DFT results

| crystal | symmetry | system | theory | result |
|---|---|---|---|---|
| Th2FeSi3 | P6/mmm | - | r²SCAN+rVV10 | volume per atom 19.9 Å3/atom |
| Pr4Sc3Rh5O18 | P2_1 | - | DFT-r2SCAN | volume per atom 11.8 Å3/atom |
| Mg2PdGa | Fm-3m | - | DFT-PBEsol | density ρ 5.59 g/cm3; electronic density of states at the Fermi level N(EF) 0.32 per eV per atom |
| SrMgAsH | P3m1 | temperature: 600, doping: 20 | a constant relaxation time in r²SCAN with spin-orbit coupling | Seebeck coefficient at 600 K and an electron concentration of 10²⁰ cm⁻³ in the constant relaxation time approximation -234 uV/K; p-type Seebeck coefficient S (CRTA, p = 10²⁰ cm⁻³, T = 600 K) 141 uV/K |